Calculated properties

Formula & Symmetry & Method & Absorption threshold for vertical transitions at α = 1 μm⁻¹ [eV] & Calculated absorption onset energy minus bandgap [eV] & Absorption threshold for vertical transitions at α = 10 μm⁻¹ [eV] & Direct-transition absorption coefficient α(589 nm) [per μm] & Ideal solar cell efficiency for a 0.5 μm thick absorber with direct absorption only [%] \\
\hline
C20H14BN & P21 & r2SCAN+rVV10 shifted to the HSE06 gap & 2.93 & 0.08 & 3.07 & 0.00 & 5.0 \\